DFT results

r²SCAN+rVV10 run on unpassivated clean AlAs(110) surface, reaction Al(CH3)3(g) → Al(CH3)2* + CH3* (dissociative adsorption; Al(CH3)2 goes to the As atom and CH3 to the Al atom) at two bonded surface atoms (bare Al and bare As), 1.36 nm² slab cell finished: bond distance of the new Al-As bond in the product state = 2.43 Å, bond distance of the new C-Al bond in the product state = 1.96 Å
vdW-DF2 run on H2O adsorbed on the clean Ru(0001) surface, adsorbed as the whole molecule, 0.99 per square nanometre finished: shortest bond from adsorbate O to surface Ru = 2.40 Å
PBEsol ΔSCF on r²SCAN+rVV10 geometries run on bare, unpassivated (001) surface of the C54 polymorph of TiSi2, O atom (bonded to H and C, and to Ti of the surface) of intact adsorbed iPrOH, at a coverage of 0.64/nm² (remark: not checked against measurements; the thin slab distorts; the surface is metastable, as it has a lower form) finished: core-level O 1s binding-energy shift (relative to O bonded to H and C in gaseous iPrOH, after adding the adsorbate-free surface's work function) = -0.68 eV
r²SCAN ΔSCF run on TiN(001)/a-HfO2/TiN(001) stack with 5.2 extra O atoms per nm², Hf atom (bonded to 5 O at 2.00 to 2.14 Å and 1 F at 2.06 Å; bonded to the added F; 3.1 Å into the amorphous HfO2 from the electrode's outer plane) at interstitial F (2.5 Å into the amorphous HfO2 from the electrode's outer plane) in a stack (remark: atoms' shifts narrowly missed their lab check; one small model of the interface; the stack has a lower, rebuilt form; includes a wider rearrangement of the stack; atoms move off their sites; the frozen core made Hf's shifts 21% too large in test molecules) finished: ΔEB(Hf 4f) relative to the same atom in the defect-free system = -0.24 eV
rev-vdW-DF2 run on 4-atom Sb cluster on H-passivated Si(111) with one H per surface Si atom, lowest-energy structure found, unreacted with the surface (remark: the same calculation in r2SCAN+rVV10 missed its lab check; rests on an intact structure that is metastable against reacting with the surface) finished: energy gain per atom on clustering of isolated adatoms (positive if clustering is favourable) = 2.33 eV, E_(N−1) + E1 − EN (adsorbed clusters and isolated adatom) = 3.80 eV, energy cost of dividing into two surface-bound clusters with 2 and 2 atoms = 2.95 eV
r²SCAN+rVV10//rev-vdW-DF2 run on Al(C2H5)2(acac) adsorbed on Al-terminated θ-CuAl2(001), acac: acetylacetonate (remark: the same calculation in rev-vdW-DF2 missed its lab check) finished: E_ads (negative if bound) = -2.04 eV, formation energy (reference phases: Al(s), CH4(g), H2O(g), H2(g)) = 5.10 eV
r²SCAN+rVV10 run on an α-In2Se3-type monolayer of In2S3, at -1% biaxial strain, relaxed from a polar start, fourfold metal below and sixfold above (remark: not checked against measurements; another form is lower than the polar one) finished: valence band edge relative to the vacuum level above the top surface (at 0.22 of the distance from Γ to M) = -7.360 eV, Γ-valley conduction band edge Ec relative to the vacuum level on the upper side = -5.710 eV
ωB97M-V//ωB97X-D3(BJ) run on the gas-phase oxidative addition RhCl(CO) + H2O → RhH(OH)Cl(CO) (remark: this method missed its lab check on activation energies) finished: TS enthalpy relative to isolated reactants (triplet surface, T = 298 K) = 157.7 kJ/mol
optB88-vdW//rev-vdW-DF2 run on B2* → 2 B* on Si-terminated IrSi(011) (b < a < c setting) (remark: the same calculation in rev-vdW-DF2 missed its lab check) finished: activation barrier relative to the adsorbed reactant = 1.25 eV
CCSD(T)//PBE0-D3(BJ) run on gas-phase reaction TaCl(NH2)4 → TaCl(NH2)3 + NH2 (remark: not checked against measurements) finished: BDE_298 = 366.5 kJ/mol
optB88-vdW//rev-vdW-DF2 run on elementary step RhH(CO)4* + H* → Rh(CO)4* + H2* on Rh(111) (remark: this method puts whole depositions too far uphill; a bond is so stretched that an adsorbate may be little more than its pieces; a ligand is bound by another atom than usual) finished: surface reaction energy ΔE, each adsorbate in its own cell = -0.32 eV
HSE06 on r²SCAN geometries run on amorphous form of Ga2O3, O atom (bonded to 3 Ga; 3.30 Å from the defect) at an O vacancy (charge 0; the missing O was bonded to 3 Ga; nearest metals Ga at 1.4 Å, Ga at 1.6 Å, Ga at 2.1 Å, Ga at 3.0 Å and Ga at 3.4 Å) (remark: such values missed their lab check; a learned potential made the glass) finished: ¹⁷O quadrupolar coupling constant C_Q = 6.36 MHz